Computed values

1. Al$_{3}$GaInSb$_{5}$ (space group Imm2, #44), (010) surface plane, t$_{film}$ = 6.6 Å: HSE06 ionization potential 5.1 eV